Computed values

formula  system  functional  remark  result
clean Pt(111)  ordered monolayer of the thiol C11H25NS (R-SH → RS* + ½ H2, R = 11-aminoundecyl), 4.28 molecules/nm², 2 per cell  r²SCAN+rVV10 on rev-vdW-DF2 geometries  this kind of calculation missed its lab check; such changes were mostly too negative  change in work function on coating -2.49 eV
clean Rh(111)  ordered monolayer of the phosphonic acid C12H24F3O3P (R-PO(OH)2 → RPO3H* + ½ H2, R = 12,12,12-trifluorododecyl), 3.22 molecules/nm², 1 per cell  optB88-vdW on rev-vdW-DF2 geometries  this kind of calculation missed its lab check; such changes were mostly too negative; noisy by about 0.05 eV  change in work function on coating -0.80 eV
unpassivated (110) face of rutile-structured TiO2  ordered monolayer of the phosphonic acid C18H39O3P (R-PO(OH)2 → RPO3H* + H*, R = octadecyl, H* on a surface anion), 2.61 molecules/nm², 1 per cell  r²SCAN+rVV10 on rev-vdW-DF2 geometries  this kind of calculation missed its lab check; sensitive to the slab's thickness; such changes were mostly too negative  change in work function on coating (the step in the vacuum level, with no band bending) -1.19 eV
clean NiAl(110) surface  ordered monolayer of the alcohol C18H38O (R-OH → RO* + ½ H2, R = octadecyl), 3.46 molecules/nm², 2 per cell  BEEF-vdW on rev-vdW-DF2 geometries  this kind of calculation missed its lab check; such changes were mostly too negative  change in work function on coating -1.71 eV
clean Ni(111)  ordered monolayer of the sulfonic acid C4H10O3S (R-SO3H → RSO3* + ½ H2, R = butyl), 3.85 molecules/nm², 1 per cell  r²SCAN+rVV10 on rev-vdW-DF2 geometries  this kind of calculation missed its lab check; such changes were mostly too negative  change in work function on coating -0.41 eV
clean RuAl(110) surface  ordered monolayer of the thiol C11H24S (R-SH → RS* + ½ H2, R = undecyl), 3.99 molecules/nm², 1 per cell  optB88-vdW on rev-vdW-DF2 geometries  this kind of calculation missed its lab check; r2SCAN+rVV10's magnetism here may be an artefact; such changes were mostly too negative; noisy by about 0.05 eV  change in work function on coating -1.15 eV
clean β-Mo2N (001) surface  ordered monolayer of the amine C4H11N (R-NH2 → RNH2*, R = butyl), 5.54 molecules/nm², 1 per cell  optB88-vdW on rev-vdW-DF2 geometries  this kind of calculation missed its lab check; r2SCAN+rVV10's magnetism here may be an artefact; such changes were mostly too negative; noisy by about 0.05 eV; its size may be too small, as electrons can leak through the layer  change in work function on coating -2.53 eV
clean TiN(100) surface  ordered monolayer of the sulfonic acid C10H5F17O3S (R-SO3H → RSO3* + ½ H2, R = 1H,1H,2H,2H-perfluorodecyl), 3.2 molecules/nm², 2 per cell  BEEF-vdW on rev-vdW-DF2 geometries  this kind of calculation missed its lab check; such changes were mostly too negative  change in work function on coating 2.29 eV
bare α-Al2O3(1-102)  ordered monolayer of the carboxylic acid C9H18O2 (R-COOH → RCOO* + H*, R = octyl, H* on a surface anion), 4.11 molecules per nm², 1 per cell  rev-vdW-DF2  this kind of calculation missed its lab check; such changes were mostly too negative  change in work function on coating (the step in the vacuum level, with no band bending) -1.45 eV
clean β-Ga2O3 (010) surface  ordered monolayer of the sulfonic acid C4H10O3S (R-SO3H → RSO3* + H*, R = butyl, H* on a surface anion), 1.46 molecules/nm², 1 per cell  r²SCAN+rVV10 on rev-vdW-DF2 geometries  this kind of calculation missed its lab check; such changes were mostly too negative  change in work function on coating (the step in the vacuum level, with no band bending) -0.54 eV
clean Al(111)  ordered monolayer of the sulfonic acid C12H26O3S (R-SO3H → RSO3* + ½ H2, R = dodecyl), 4.84 molecules/nm², 1 per cell  optB88-vdW on rev-vdW-DF2 geometries  this kind of calculation missed its lab check; such changes were mostly too negative; noisy by about 0.05 eV; a thicker slab binds a little more weakly  change in work function on coating -1.94 eV
bare CoSi2(111), ending in a Si-Co-Si trilayer  ordered monolayer of the thiol C18H38S (R-SH → RS* + ½ H2, R = octadecyl), 4.1 molecules per nm², 2 per cell  optB88-vdW on rev-vdW-DF2 geometries  this kind of calculation missed its lab check; such changes were mostly too negative; noisy by about 0.05 eV  change in work function on coating -1.80 eV
clean (001) surface of monoclinic WO3  ordered monolayer of the phosphonic acid C6H2F5O3P (R-PO(OH)2 → RPO3H* + H*, R = pentafluorophenyl, H* on a surface anion), 3.69 molecules/nm², 2 per cell  optB88-vdW on rev-vdW-DF2 geometries  this kind of calculation missed its lab check; such changes were mostly too negative; protons moved, so the layer isn't quite the equation's product  change in work function on coating (the step in the vacuum level, with no band bending) -0.55 eV
clean MgO(100) surface  ordered monolayer of the thiol C6H6S (R-SH → RS* + H*, R = phenyl, H* on a surface anion), 4.55 molecules/nm², 2 per cell  optB88-vdW on rev-vdW-DF2 geometries  this kind of calculation missed its lab check; such changes were mostly too negative; protons moved, so the layer isn't quite the equation's product  change in work function on coating (the step in the vacuum level, with no band bending) 0.49 eV
bare monoclinic HfO2(001)  ordered monolayer of the alcohol C10H5F17O (R-OH → RO* + H*, R = 1H,1H,2H,2H-perfluorodecyl, H* on a surface anion), 3.79 molecules per nm², 1 per cell  optB88-vdW on rev-vdW-DF2 geometries  this kind of calculation missed its lab check; such changes were mostly too negative; the surface may rebuild to a lower form  change in work function on coating (the step in the vacuum level, with no band bending) 0.52 eV
bare GaN(10-10)  ordered monolayer of the phosphonic acid C11H25O4P (R-PO(OH)2 → RPO3H* + H*, R = 11-hydroxyundecyl, H* on a surface anion), 2.43 molecules per nm², 2 per cell  optB88-vdW on rev-vdW-DF2 geometries  this kind of calculation missed its lab check; such changes were mostly too negative; protons moved, so the layer isn't quite the equation's product  change in work function on coating (the step in the vacuum level, with no band bending) 1.80 eV
clean Au(111)  ordered monolayer of the phosphonic acid C2H7O3P (R-PO(OH)2 → RPO3H* + ½ H2, R = ethyl), 4.58 molecules/nm², 1 per cell  rev-vdW-DF2  this kind of calculation missed its lab check; such changes were mostly too negative; without the herringbone reconstruction  change in work function on coating -1.21 eV
unpassivated (110) face of rutile-structured SnO2  ordered monolayer of the carboxylic acid C13H23F3O2 (R-COOH → RCOO* + H*, R = 12,12,12-trifluorododecyl, H* on a surface anion), 4.66 molecules/nm², 2 per cell  optB88-vdW on rev-vdW-DF2 geometries  this kind of calculation missed its lab check; sensitive to the slab's thickness; such changes were mostly too negative; not every molecule is bonded to the surface; protons moved, so the layer isn't quite the equation's product  change in work function on coating (the step in the vacuum level, with no band bending) -0.34 eV
bare Ta(110)  ordered monolayer of the alcohol C18H38O (R-OH → RO* + ½ H2, R = octadecyl), 3.72 molecules per nm², 2 per cell  optB88-vdW on rev-vdW-DF2 geometries  this kind of calculation missed its lab check; such changes were mostly too negative; noisy by about 0.05 eV  change in work function on coating -2.11 eV
clean Ir(111)  ordered monolayer of the alcohol C4H10O (R-OH → RO* + ½ H2, R = butyl), 5.24 molecules/nm², 1 per cell  rev-vdW-DF2  this kind of calculation missed its lab check; such changes were mostly too negative  change in work function on coating -1.33 eV